First-principles data

[vdW-DF] YSc4N5 (R-3m), C-on-N substitution (site 3 of 3), 6.67% C substitution: theoretical HOMO-LUMO gap = 0.000 eV
[PBE+D3(BJ)] CuPt-type In0.5Ga0.5As, Pb-on-In substitution, substitution level 1/7: theoretical HOMO-LUMO gap = 0.000 eV
[r²SCAN] SnGeSb2Te5 (Cm), Br-on-Te substitution (site 2 of 5), substitution level 1/20: theoretical HOMO-LUMO gap = 0.000 eV
[RPBE] CdZnSeTe (Cm), neutral Cd-on-Te antisite (site 2 of 3), cell size N_atoms = 24: theoretical HOMO-LUMO gap = 0.000 eV